DFT results

1. the transition state of the gas-phase protolysis SiHCl3 + N2H4 → SiHCl2NHNH2 + HCl, singlet path: ωB97X-D3(BJ) length of the Si-Cl bond being cleaved 3.03 Å, Mayer bond order (MBO) of the Si–Cl bond being broken 0.23, length of the H-N bond being cleaved 1.12 Å, Mayer bond order (MBO) of the H–N bond being broken 0.67, Si···N separation in the nascent bond 1.82 Å, forming-bond Si-N Mayer BO 0.99